Simulation summary

Ti3Te (Pm-3n), ε = +2% along [001], all other strain components zero by r2SCAN -> DOS near EF (about ±0.2 eV) 1.444 states/eV per atom, elastic strain energy 4.703 meV/atom, stress along the uniaxial loading direction (positive for tension) 4.012 GPa
Ag2PdAu9 (C2/m) by mBEEF (remark: doubtful: it includes the strain energy of another functional's geometry) -> ΔHf -0.07 eV/atom